At the PET-OMat-S+D3(BJ) (machine-learned potential) level, C6H6In2F2O4 [P-1] (at 1 GPa) shows a V/N of 10.5 Å3/atom.
According to DFT-r2SCAN, Pb3O4 [Pbam, no. 55] (+1% [100] uniaxial strain) has a computed energy band gap of 1.38 eV. Measurements on unstrained Pb3O4 (red lead, P42/mbc) find a band gap of 2.25 eV.
At the rVV10 level, C8H18N2O4 [C2/m, no. 12] (external pressure of 6 GPa) shows a lowest ω_opt(Γ) (< 0 if imaginary) of -96.91 cm-1.
According to rVV10, YRh2GaGe [P4/nmm, no. 129] has an electronic DOS in a window of about ±0.2 eV centered on the Fermi energy of 0.627 states/eV per atom.